With r2SCAN ΔSCF, we obtain for a Ga atom (with a share of the trapped electrons; neighbours O at 1.88, 1.91 and 1.95 Å; nearest metal In at 2.65 Å; 1.81 Å from the defect) at an O vacancy (charge 0; the missing O was bonded to 1 In and 2 Ga; nearest metals In at 1.3 Å, Ga at 1.8 Å, Ga at 2.4 Å, In at 3.3 Å and Zn at 3.5 Å) in amorphous indium gallium zinc oxide with an atomic ratio of In:Ga:Zn = 2:3:1 (remark: not checked against measurements; a learned potential made the glass) a XPS chemical shift ΔEb of the Ga 2p level relative to its mean in the defect-free film of -0.42 eV.
With DFT (r2SCAN), we obtain for Mg migration by the vacancy mechanism in Au [Fm-3m] (path: the lowest for long-range travel, on Au's site, paired with a vacancy of Au) (remark: a rival form or path lies close; the same calculation in PBEsol missed its lab check) a lowest principal component of the activation elastic dipole tensor, transition state minus the orientation average of the ground state (positive if the crystal expands) of 1.3 eV, a middle principal value of the elastic dipole difference between the transition state and the orientational average of the ground state, positive for expansion of 1.9 eV and a maximum eigenvalue of the elastic dipole difference P_saddle − ⟨Pgs⟩, with ⟨ ⟩ the average over orientations (positive = expansive) of 6.3 eV.
Calculations on the first transition state in the aqueous cleavage of the Ge-Ge bond of GeH(OH)2-GeH3 (a cluster model of germanium) by F⁻ with NH4⁺ (3 further explicit waters, etchant at 1 mol/L, its parts already together, direct path with no adduct; at this point: Ge-F forms and Ge-Ge breaks) with B3LYP-D4/C-PCM yield a germanium–germanium separation along the bond to the leaving group of 3.374 angstrom, a modulus of the imaginary frequency ωi of 75 cm^-1, a Ge-F distance (forming bond) of 1.803 angstrom and an entering group–reaction centre–leaving group angle of 170 °.
With r2SCAN+rVV10, we obtain for the band of the O-H stretch of hydrogen-bonded OH bonded to Si (one mode per cell) at the reacting site before the step O-HfCl3* + tBuOH → O-HfCl2(OtBu)* + HCl (earlier: HfCl4 binds at O-H and loses Cl as HCl) on hydroxylated (101) face of α-cristobalite SiO₂ with 4.9 OH nm⁻² present as single silanols (1.6 nm² cell) (remark: not checked against measurements) an out-of-plane IR intensity per cell of 110 km/mol.
With DD-r2SCAN, we obtain for La on Hf's site next to a vacancy of O in HfO2 [Pca21] (in its lowest form at each charge) (remark: the supercell may bias an open shell's anisotropy; not checked against measurements) a lowest principal elastic dipole moment at charge 0 (positive sign: defect expands the lattice) of 10.4 eV, an intermediate principal elastic dipole component, charge 0 (sign convention: positive = expansive) of 13.0 eV and a highest principal component of the elastic dipole tensor, P_max (charge state 0, positive for expansion of the host) of 14.9 eV.
Calculations on the reaction Co(tmeda)Cl2* → Co(CH3N(CH2)CH2CH2N(CH3)CH3)Cl2* + H* on Si-terminated CoSi2(111) precovered with 8.1 Cl per nm² (1.49 nm² cell, tmeda: tetramethylethylenediamine) with harmonic transition-state theory on RPBE//rev-vdW-DF2 (remark: the barrier may be far too high, as the path may not begin at the reactant's lowest pose; the surface itself rearranges; may be too fast, as any rise to the separated fragments isn't counted) yield a log10 γ (reaction probability per gas-phase collision with the surface, no blocking by the layer, 300 °C) of -36.2.
With TASK, we obtain for near-interface C_O in an a-SiO₂/a-InGaZnO₄ stack (6.4 Å into the amorphous InGaZnO4 from interface 2) (remark: one site in one model; one charge is only metastable; the glass itself may hold the carrier; includes a wider rearrangement of the stack; an unsure charge correction; its depth differs with its charge; the same calculation in HSE06 missed its lab check) a +6/+5 trap level above the valence band edge of amorphous InGaZnO₄ of 3.02 eV.
With HISS, we obtain for one H atom captured in an O vacancy in a-InGaMgO_x (In:Ga:Mg = 1:1:1) (mean over sites, Fermi level at the conduction band minimum, against ½O2 and ½H2) (remark: a learned potential made the glass; not checked against measurements) a formation energy in charge state +1 of 4.18 eV.
With r2SCAN+rVV10, we obtain for Ag/graphene (single adatom) at 1.5% biaxial tension a nearest C neighbor distance in the transition-state geometry of the most favorable hop of 2.75 angstrom, an elevation above the unadsorbed surface's outermost atom at the activated state of the easiest hop of 2.74 angstrom, a Bader charge at the saddle point of the lowest-barrier hop of 0.02 e and an absolute value of the Hirshfeld-projected spin moment on the adatom, easiest-hop TS of 0.85 μB.
Calculations on scandium diffusion via vacancies in Ni₂Al₃ [P3̄m1] (on Al's site, paired with a vacancy of Al) with DFT (r2SCAN) (remark: not checked against measurements; the host rearranges differently round the pair and the lone vacancy; in the lowest pair an atom of Ni has filled the Al vacancy and left its own site empty) yield an Eb(solute–vacancy), with Eb > 0 for attraction of 0.79 eV.
Calculations on amorphous Si₂N₂O functionalized with 1.7 NH₂, 3.4 OH and 3.4 NH nm⁻², plus 6.8 adsorbed HCl nm⁻² (1.18 nm² cell) with r2SCAN+rVV10 (remark: a rebuilt layer, which a real surface needn't reach; from a provisional projection; one patch of a glass that a learned potential made; the starting surface has a lower form) yield a baseline mean ICOHP per surviving N–Si back bond, prior to modification, surface N that goes on to bond 1 added H of -7.95 eV and an avg. ICOHP (N–Si back bonds, intact), after modification, surface N bound to 1 added H of -8.38 eV.
With DFT (r2SCAN), we obtain for interstitial F at the Σ3 (111)[11̄0] symmetric tilt grain boundary in NiAl with the CsCl structure (one solute atom per 0.57 nm²) (remark: not checked against measurements) an energy of the solute at its most stable segregation site minus that at an interstitial site in bulk NiAl of -1.61 eV.
Calculations on a C atom (bonded to H and 2 C) of intact adsorbed acetylacetone (enol) on pristine α-Al₂O₃(11̄02) (coverage 0.82 per nm²) with HSE06 ΔSCF on r2SCAN+rVV10 geometries (remark: at best metastable, as a reacted form is lower) yield a binding energy Eb of the carbon 1s level with respect to the vacuum level of the surface without adsorbates (calibrated to one measured line) of 290.93 eV.
Calculations on an O atom (bonded to 1 In, 1 Ga and 1 Zn; 2.54 Å from the defect) at interstitial H (charge +1; as a hydroxyl; nearest metals Ga at 2.2 Å, Zn at 2.4 Å, Zn at 2.4 Å, Zn at 2.5 Å and In at 2.7 Å) in amorphous InGaZnO4 (cooled at 3 K/ps) with LAK on r2SCAN geometries (remark: such values missed their lab check; a learned potential made the glass) yield an oxygen-17 quadrupolar coupling C_Q of 4.13 MHz.
With r2SCAN+rVV10, we obtain for the etch step (*Si)GeF3 → *SiF + GeF2(g) (GeF2 leaving) on H-covered Si(111) with one adatom bound to each topmost Si (1.15 nm² cell) (remark: this method missed its lab check on barriers) an activation barrier of 1.15 eV.
With ωB97M-V//ωB97X-D3(BJ), we obtain for the encounter complex of InCl₃ and HN(CH₃)₂ in the gas-phase protolysis yielding In(N(CH₃)₂)Cl₂ and HCl (singlet) (remark: not checked against measurements) a H_rel (298 K, separated reactants as zero) of -145.6 kJ/mol.
With r2SCAN+rVV10, we obtain for an individual vanadium adatom on the surface of monolayer 1T-HfS₂ (remark: may depend on the cell and k-mesh) a nearest S neighbor distance in the transition-state geometry of the most favorable hop of 2.34 angstrom, an elevation above the unadsorbed surface's outermost atom at the activated state of the easiest hop of 1.38 angstrom, a Bader charge at the saddle point of the lowest-barrier hop of 0.98 e and an absolute value of the Hirshfeld-projected spin moment on the adatom, easiest-hop TS of 3.31 μB.
Calculations on an interstitial C defect in the near-interface region of a SiO₂/4H-SiC(11̄00) stack (0.6 Å into the amorphous SiO2 from interface 2, bonded to 1 O + 1 Si at charge +2, bonded to 3 Si at charge -2) with TASK (remark: one site in one model; one charge is only metastable; includes a wider rearrangement of the stack; the same calculation in HSE06 missed its lab check) yield a 0/-1 trap level above the valence band edge of 4H-SiC of 3.13 eV.
With DD-r2SCAN, we obtain for the vacancy–phosphorus complex (V_Si–P_Ge) in zinc-blende Si₀.₅Ge₀.₅ (an ordered alloy, net spin 1 μB at charge 0 and 2 μB at charge -1) (remark: the spin is unsure; from an extrapolated curve; such barriers missed their lab check, and real ones can be far lower) a classical barrier to electron trapping by the defect in charge state 0, from configuration-coordinate curves of 0.72 eV.
Calculations on the titanium–nitrogen complex (Ti_Zr–N_O) in monoclinic ZrO₂ [P2₁/c] (charge +4, at a 3-fold site of O, C1 symmetry) with RPBE at r2SCAN's lattice yield a mean separation of the defect's nitrogen atom from 2 neighbouring oxygen atoms of 1.371 angstrom.
Calculations on one N2 molecule in amorphous As2Se3 (at one cell's lowest site, centred 2.84 Å from the nearest atom of the undisturbed glass, closest contact N to Se 3.15 Å, at rest) with r2SCAN+rVV10 (remark: a learned potential made the glass) yield a highest harmonic eigenfrequency of the guest with the glass immobilised of 2470 cm^-1, a 2nd highest harmonic frequency of the guest (host atoms fixed) of 150 cm^-1, a 3rd highest harmonic frequency of the guest (host atoms fixed) of 140 cm^-1, a 4th highest harmonic frequency from the guest-only partial Hessian of 100 cm^-1, a 5th highest harmonic frequency from the guest-only partial Hessian of 90 cm^-1 and a 6th highest harmonic frequency from the guest-only partial Hessian of 70 cm^-1.
With hybrid DFT (HSE06), we obtain for Hf on Ga's site next to Mg on Ga's site in beta-Ga2O3 [C2/m] (charge +1, spin 1/2, on the Ga site with 6 O at a mean 2.00 Å and the Ga site with 6 O at a mean 2.00 Å, about C1 symmetry, nucleus: Ga with 4 O at 1.81 to 1.92 Å, 1.92 Å from the atom with the most spin) (remark: the isotropic part lacks core polarization) an A_iso(⁶⁹Ga) of -75.4 MHz and a dipolar hyperfine coupling T(⁶⁹Ga) (A∥ = A_iso + 2T) of 2.09 MHz.
With r2SCAN+rVV10 on rescaled rev-vdW-DF2 geometries, we obtain for an interstitial H atom beneath the Ru(101̄1) surface (the most weakly bound atom of an adsorbed layer of 15.1 H atoms/nm² (10 per cell), with the others left on the surface, most stable site 2.15 to 4.3 Å deep) (remark: the same calculation in rev-vdW-DF2 missed its lab check on pure metals) an energy relative to adsorbed H of 0.80 eV.
Calculations on a Ga dangling bond (backed by three N) near the interface of SiO2 on the polar faces of Al0.25Ga0.75N (0.6 Å into the Al0.25Ga0.75N from interface 1, the metal face, (0001), of Al0.25Ga0.75N against SiO2, total charge 0, reaction: among the atoms of Ga• + H2O, a step that breaks Ga-O and O-H and forms Al-O, Ga-H, Ga-O and Ga-O) with RPBE (remark: one path at one site in one model; a more direct path may be much lower; may include a change elsewhere in the stack; the products have a lower arrangement; not checked against measurements) yield a reverse activation energy of 0.04 eV.